DFT-PBEsol predicts that Zn substituting for Al at the Σ5 (310)[001] symmetric tilt grain boundary in RuAl with the CsCl structure (one solute atom per 0.84 nm²) (remark: not checked against measurements) has a minimum segregation energy over all sites, relative to a substitutional site in bulk RuAl (negative if bound) of -0.67 eV.